Simulation summary

compound & space group & case & experimental value & theory & computed band gap E_g [eV] \\
\hline
InAl5P2As4 & Cm & on the lattice of InAl5P2Sb4 & - & r²SCAN & 1.0 \\
C2H6Br5SeTa & Cmc21 & +1.6% biaxial strain in the (100) plane, other dimensions held & - & DD-r2SCANH & 4.1 \\
C16H10HgN4S4 & C2 & at 2 GPa & - & TM & 2.5 \\
Ca6HfS8 & Fm-3m & +3% uniaxial strain along [111] & - & HSE & 3.3 \\
NbWCr2 & Fm-3m & - & - & mBEEF & 0.0 \\
Ag2Zn2AlGaSe6 & P1 & - & - & HSE & 1.3 \\
CsCl-type SrO & - & at 20 GPa & SrO (Fm-3m) at ambient pressure: band gap 5.8 eV & LDA & 2.5 \\
MgV2O2F8 & C2/m & at 1 GPa & - & HSE & 5.2 \\
ZrRuFeGe & F-43m & - & - & HSE & 1.4 \\
CuInCr4Se8 & F-43m & spins up-up-down-down & - & HSE12s & 1.1 \\
Ba2FePbN6 & P4/mmm & - & - & GGA-PBEsol & 0.0 \\
NbPt6Sn & P4/mmm & - & - & HSE & 0.0 \\